Computed values

gas-phase dissociative ionization e⁻ + ZnMeI → ZnI⁺ + CH3 + 2 e⁻ | CCSD(T)//ωB97X-D3(BJ) (remark: not checked against measurements) | thermochemical onset at 0 K 11.40 eV